Calculated properties

BEEF-vdW on rescaled rev-vdW-DF2 geometries gives a single substitutional Al impurity in the surface plane of Rh(100) (remark: the same calculation in rev-vdW-DF2 missed its lab check on pure metals) a substitution energy (Al taken from solid Al, Rh returned to solid Rh) of -1.85 eV and a segregation energy (from the like site 3.7 Å deep, negative if this site is favored) of -0.16 eV.
BEEF-vdW on rescaled rev-vdW-DF2 geometries gives B in place of one Al atom in the top plane of the Al/Ru-terminated RuAl(110) surface (remark: the same calculation in rev-vdW-DF2 missed its lab check on pure metals) a substitution energy (B taken from gaseous BH3 minus 3/2 H2, Al returned to solid Al) of 0.60 eV and a segregation energy (from the like site 4.2 Å deep, negative if this site is favored) of -0.61 eV.
BEEF-vdW on rescaled rev-vdW-DF2 geometries gives H in place of one Ir atom in the top plane of the Ir(111) surface (H sits at the side of the vacancy, whose formation is included) (remark: the same calculation in rev-vdW-DF2 missed its lab check on pure metals) a substitution energy (H taken from gaseous ½ H2, Ir returned to solid Ir) of 1.12 eV and a segregation energy (from the like site 4.4 Å deep, negative if this site is favored) of -1.11 eV.
BEEF-vdW on rescaled rev-vdW-DF2 geometries gives Sb in place of one Cu atom in the top plane of the Cu(110) surface (remark: the same calculation in rev-vdW-DF2 missed its lab check on pure metals) a substitution energy (Sb taken from gaseous SbH3 minus 3/2 H2, Cu returned to solid Cu) of -2.40 eV and a segregation energy (from the like site 3.7 Å deep, negative if this site is favored) of -1.68 eV.